Within r²SCAN, Si_Al at the Σ5 (310)[001] STGB of CsCl-type RuAl (substituted for the most compressed Al atom, one solute atom per 0.84 nm² of grain boundary) (remark: not checked against measurements) is found to have a segregation energy from substitutional solution in the RuAl bulk (negative when the solute is bound) of -0.24 eV.

Ru substituting for Al at the coincidence interface of RuAl(110) with N-terminated TiN(111) (Al-site antisite 0.7 Å from the interface, one per 1.64 nm², 13:21 cell match, 11.3° rotation, TiN strain 1.7% and -1.2%) was studied in r²SCAN (remark: not checked against measurements; an idealized interface, with no sites tried inside the TiN), where its segregation energy from substitutional solution in the RuAl bulk (negative when the solute is bound) equals 0.30 eV.